Crystal, Space group, Functional, T_c (μ* = 0.10) [K], T_c (μ* = 0.16) [K]
TiGeSi, "Cmcm, No. 63", DFT (r2SCAN), 0.00, 0.00
HfZrAl4 intermetallic, "F-43m, No. 216", DFT (r2SCAN), 0.00, 0.00
CrB-type PtTh, -, PBEsol+SOC, 0.16, 0.00
L12 Ir3Ta, "Pm-3m, No. 221", PBEsol+SOC, 0.00, 0.00
yttrium aluminum nitride (Y3AlN), "Pm-3m, No. 221", DFT (r2SCAN), 0.00, 0.00
Y3Ru, Pnma, DFT (r2SCAN), 0.29, 0.00
full-Heusler SnHfNi2, -, PBEsol+SOC, 1.7, 0.59
Zr3Rh2PdZn3 intermetallic, "P-62m, No. 189", DFT (r2SCAN), 4.6, 2.4